Y2HgO4 [C2/m] by DFT-r2SCAN → ΔHf -2.9 eV atom⁻¹
wurtzite SiC by DFT-r2SCAN → ΔHf -0.3 eV atom⁻¹ [experimental value: SiC (phase not stated): formation enthalpy = -65.3 kJ/mol (298 K)]
Fe₆CoGe [R-3m] by DFT-r2SCAN → ΔHf -0.1 eV atom⁻¹
K2PtAs [Cmcm] by DFT-r2SCAN → ΔHf -0.6 eV atom⁻¹